Computed values

Compound	Method	Remark	Shortest Nb–Si bond length between adsorbate and surface [Å]	Shortest bond between an Nb atom of the adsorbate and an Nb atom of the surface [Å]	Shortest F–Nb bond length between adsorbate and surface [Å]	max. Nb-F bond length (adsorbate) [Å]
NbF2 adsorbed on Si-terminated NbSi2(10-12)	rev-vdW-DF2	the surface itself rearranges	2.53	3.06	2.21	2.09